Within RPBE on r2SCAN+rVV10 geometries, a shorted capacitor of polar (Pca21) Hf0.5Zr0.5O2 (001) between N-ended TiN(111) electrodes (8 cation planes thick, ordered alloy, rock-salt TiN strained to fit the film, abrupt single-domain model, polarization counted from cubic fluorite, with 1 O removed for each outermost cation at its top interface, polarized away from the top interface) (remark: the same calculation in HSE06 missed its lab check) is found to have a Schottky barrier for electrons Φ$_{Bn}$ (P away from the contact) of 2.06 eV, an n-type SBH (polarization into the interface) of 4.08 eV, a depth of the valence-band maximum below the electrode Fermi level (P away from the interface) of 2.18 eV and a p-type SBH (polarization into the interface) of 0.17 eV.
an orthorhombic (Pca2_1) ZrO$_2$(001) ferroelectric capacitor with Ti-terminated TiN(111) electrodes at zero bias (8 cation planes thick, rock-salt TiN strained to fit the film, abrupt single-domain model, polarization counted from cubic fluorite, with 1 O added for each outermost cation at its top interface, polarized toward the top interface) was studied in PBEsol with a finer k-mesh on r2SCAN+rVV10 geometries (remark: the same calculation in HSE06 missed its lab check), where its Schottky barrier for electrons Φ$_{Bn}$ (P away from the contact) equals 0.80 eV, its n-type SBH (polarization into the interface) equals 1.01 eV, its depth of the valence-band maximum below the electrode Fermi level (P away from the interface) equals 3.09 eV and its p-type SBH (polarization into the interface) equals 2.88 eV.
a wurtzite Al$_{0.67}$Sc$_{0.33}$N(0001) capacitor with short-circuited Pt(111) electrodes (8 cation planes thick, ordered alloy with zigzag chains of the rarer cation, fcc Pt strained to fit the film, single domain, with 1/3 O added for each outermost cation at its top interface, polarized away from the top interface) was studied in HSE06 band edges on the r2SCAN+rVV10 line-up (remark: this method missed its lab check; an interface reacted), where its Schottky barrier for electrons Φ$_{Bn}$ (P away from the contact) equals 1.85 eV, its n-type SBH (polarization into the interface) equals 2.57 eV, its depth of the valence-band maximum below the electrode Fermi level (P away from the interface) equals 2.48 eV and its p-type SBH (polarization into the interface) equals 1.76 eV.
Within LDA on r2SCAN+rVV10 geometries, a wurtzite-type Ga$_{0.67}$Sc$_{0.33}$N(0001) capacitor with Ru-terminated RuAl(001) electrodes at zero bias (8 cation monolayers (ML), ordered zigzag-chain arrangement of the rarer cation, CsCl-type RuAl lattice-matched to the film by strain, one domain) (remark: the same calculation in HSE06 missed its lab check; an interface reacted) is found to have a Schottky barrier for electrons Φ$_{Bn}$ (P away from the contact) of 1.52 eV, an n-type SBH (polarization into the interface) of 1.00 eV, a depth of the valence-band maximum below the electrode Fermi level (P away from the interface) of 1.55 eV and a p-type SBH (polarization into the interface) of 2.07 eV.
Within PBEsol with a finer k-mesh on r2SCAN+rVV10 geometries, a tetragonal BaTiO$_3$(001) thin film (space group P4mm) with aluminum (001) top and bottom electrodes shorted together (16 cation planes thick, ending in TiO2 below and BaO above, fcc Al strained to fit the film, started as one domain, polarized toward the top interface, polarity named as it started) (remark: the same calculation in HSE06 missed its lab check; the film split into two opposed domains, so its polarization and field are only means; an electrode reconstructed; carriers spilled into the film in r2SCAN+rVV10, so barriers and fields reflect a pinned band edge, not the interface; rough, as the potential in the film isn't linear) is found to have a Schottky barrier for electrons Φ$_{Bn}$ (P away from the contact) of -0.19 eV, an n-type SBH (polarization into the interface) of -0.59 eV, a depth of the valence-band maximum below the electrode Fermi level (P away from the interface) of 1.94 eV and a p-type SBH (polarization into the interface) of 2.34 eV.
a short-circuited NiAl/PbZr$_{0.5}$Ti$_{0.5}$O$_3$/NiAl (001) heterostructure with Ni-terminated NiAl and with PbZr$_{0.5}$Ti$_{0.5}$O$_3$ in the tetragonal P4mm phase (16 cation planes thick, ending in (Zr,Ti)O2 below and PbO above, ordered alloy, CsCl-type NiAl strained to fit the film, abrupt single-domain model, polarized toward the top interface) was studied in LDA on r2SCAN+rVV10 geometries (remark: the same calculation in HSE06 missed its lab check), where its Schottky barrier for electrons Φ$_{Bn}$ (P away from the contact) equals 1.12 eV, its n-type SBH (polarization into the interface) equals 0.49 eV, its depth of the valence-band maximum below the electrode Fermi level (P away from the interface) equals 1.23 eV and its p-type SBH (polarization into the interface) equals 1.86 eV.
a wurtzite-type Al$_{0.67}$Sc$_{0.33}$N(0001) capacitor with Ti-terminated TiN(111) electrodes at zero bias (8 cation planes thick, ordered alloy with zigzag chains of the rarer cation, rock-salt TiN strained to fit the film, single domain, with Y in place of all the outermost cations at its top interface, polarized away from the top interface) was studied in PBEsol on r2SCAN+rVV10 geometries (remark: the same calculation in HSE06 missed its lab check; the electrode is strained by up to 5.6%; carriers spilled into the film in r2SCAN+rVV10, so barriers and fields reflect a pinned band edge, not the interface), where its Schottky barrier for electrons Φ$_{Bn}$ (P away from the contact) equals -0.71 eV, its n-type SBH (polarization into the interface) equals 1.65 eV, its depth of the valence-band maximum below the electrode Fermi level (P away from the interface) equals 3.75 eV and its p-type SBH (polarization into the interface) equals 1.39 eV.
a shorted capacitor of tetragonal (P4mm) KNbO3 (001) between V(001) electrodes (16 cation planes thick, ending in NbO2 below and KO above, bcc V strained to fit the film, abrupt single-domain model, polarized away from the top interface, reached by spontaneous reversal from the opposite polarity) was studied in spin-polarized r2SCAN+rVV10 on geometries relaxed without spin (remark: the same calculation in HSE06 missed its lab check; the electrode is strained by up to 5.8%; sensitive to the k-mesh; carriers spilled into the film in r2SCAN+rVV10, so barriers and fields reflect a pinned band edge, not the interface), where its Schottky barrier for electrons Φ$_{Bn}$ (P away from the contact) equals -0.38 eV, its n-type SBH (polarization into the interface) equals -0.23 eV, its depth of the valence-band maximum below the electrode Fermi level (P away from the interface) equals 2.36 eV and its p-type SBH (polarization into the interface) equals 2.21 eV.
Within LDA on r2SCAN+rVV10 geometries, a tetragonal PbTiO$_3$(001) thin film (space group P4mm) with rhodium (001) top and bottom electrodes shorted together (16 cation planes thick, ending in TiO$_2$ below and PbO above, fcc Rh strained to fit the film, abrupt single-domain model, polarized toward the top interface) (remark: the same calculation in HSE06 missed its lab check) is found to have a Schottky barrier for electrons Φ$_{Bn}$ (P away from the contact) of 0.65 eV, an n-type SBH (polarization into the interface) of 0.66 eV, a depth of the valence-band maximum below the electrode Fermi level (P away from the interface) of 0.98 eV and a p-type SBH (polarization into the interface) of 0.98 eV.
a short-circuited Ru(0001)/Hf$_{0.5}$Zr$_{0.5}$O$_2$(111)/Ru(0001) capacitor with a polar Pca2_1 film (6 cation planes thick, ordered alloy, hcp Ru strained to fit the film, abrupt single-domain model, polarization counted from cubic fluorite, with Sr in place of all the outermost cations and 1 O removed for each outermost cation at its top interface, polarized toward the top interface) was studied in PBEsol on r2SCAN+rVV10 geometries (remark: the same calculation in HSE06 missed its lab check; rough, as the potential in the film isn't linear), where its Schottky barrier for electrons Φ$_{Bn}$ (P away from the contact) equals 1.42 eV, its n-type SBH (polarization into the interface) equals 2.42 eV, its depth of the valence-band maximum below the electrode Fermi level (P away from the interface) equals 2.68 eV and its p-type SBH (polarization into the interface) equals 1.68 eV.
a short-circuited Mo(110)/ZrO$_2$(001)/Mo(110) capacitor with a polar Pca2_1 film (8 cation planes thick, bcc Mo strained to fit the film, abrupt single-domain model, polarization counted from cubic fluorite, with 1/2 O removed and 1/2 F added for each outermost cation at its top interface, polarized away from the top interface) was studied in PBEsol on r2SCAN+rVV10 geometries (remark: the same calculation in HSE06 missed its lab check), where its Schottky barrier for electrons Φ$_{Bn}$ (P away from the contact) equals 1.17 eV, its n-type SBH (polarization into the interface) equals 1.20 eV, its depth of the valence-band maximum below the electrode Fermi level (P away from the interface) equals 2.68 eV and its p-type SBH (polarization into the interface) equals 2.65 eV.
Within HSE06 band edges on the r2SCAN+rVV10 line-up, the short-circuited WN/wz-Al$_{0.86}$B$_{0.14}$N/WN heterostructure (W-terminated electrodes, all layers (0001)-oriented) (8 cation monolayers (ML), ordered zigzag-chain arrangement of the rarer cation, NiAs-type WN lattice-matched to the film by strain, one domain) (remark: this method missed its lab check; the electrode is strained by up to 5.5%; an interface reacted) is found to have a Schottky barrier for electrons Φ$_{Bn}$ (P away from the contact) of 2.35 eV, an n-type SBH (polarization into the interface) of 2.63 eV, a depth of the valence-band maximum below the electrode Fermi level (P away from the interface) of 3.54 eV and a p-type SBH (polarization into the interface) of 3.25 eV.
a CoAl/ZrO$_2$/CoAl capacitor (polar Pca2_1 (001) film, (110) electrodes, short-circuited) (8 cation layers, mismatch taken up by straining the CsCl-type CoAl, abrupt interfaces, no domain walls, P = 0 taken at cubic fluorite) was studied in LDA on r2SCAN+rVV10 geometries (remark: the same calculation in HSE06 missed its lab check; the electrode is strained by up to 6.5%; sensitive to spin), where its Schottky barrier for electrons Φ$_{Bn}$ (P away from the contact) equals 0.86 eV, its n-type SBH (polarization into the interface) equals 1.91 eV and its p-type SBH (polarization into the interface) equals 1.91 eV.
Within r2SCAN+rVV10, a wurtzite-type ZnO(0001) capacitor with Ta-terminated TaC(111) electrodes at zero bias (8 cation layers thick, rock-salt TaC strained to match the film, single domain) (remark: the same calculation in HSE06 missed its lab check; an interface reacted; sensitive to the k-mesh; carriers spilled into the film in r2SCAN+rVV10, so barriers and fields reflect a pinned band edge, not the interface) is found to have a Schottky barrier for electrons Φ$_{Bn}$ (P away from the contact) of -1.05 eV, an n-type SBH (polarization into the interface) of 0.02 eV, a depth of the valence-band maximum below the electrode Fermi level (P away from the interface) of 2.23 eV and a p-type SBH (polarization into the interface) of 1.17 eV.
an orthorhombic (Pca2_1) Hf$_{0.5}$Zr$_{0.5}$O$_2$(001) ferroelectric capacitor with O-terminated IrO$_2$(100) electrodes at zero bias (8 cation planes thick, ordered alloy, rutile IrO2 strained to fit the film, abrupt single-domain model, polarization counted from cubic fluorite, with 1/2 O added and 1/2 H added for each outermost cation at its top interface, polarized toward the top interface) was studied in RPBE on r2SCAN+rVV10 geometries (remark: the same calculation in HSE06 missed its lab check; sensitive to spin), where its Schottky barrier for electrons Φ$_{Bn}$ (P away from the contact) equals 3.21 eV, its n-type SBH (polarization into the interface) equals 3.33 eV, its depth of the valence-band maximum below the electrode Fermi level (P away from the interface) equals 0.97 eV and its p-type SBH (polarization into the interface) equals 0.84 eV.
the monoclinic-phase (P21/c) Hf$_{0.5}$Zr$_{0.5}$O$_2$ (001) capacitor with shorted O-terminated RuO$_2$(100) top and bottom electrodes (8 cation planes thick, ordered alloy, clamped to the polar phase's lattice, twofold axis a along the polar phase's long axis, rutile RuO2 strained to fit the film, abrupt single-domain model) was studied in RPBE on r2SCAN+rVV10 geometries (remark: the same calculation in HSE06 missed its lab check), where its two-interface average electron barrier Φ$_e$ equals 2.49 eV and its (Φ$_p$,top + Φ$_p$,bottom)/2 equals 1.44 eV.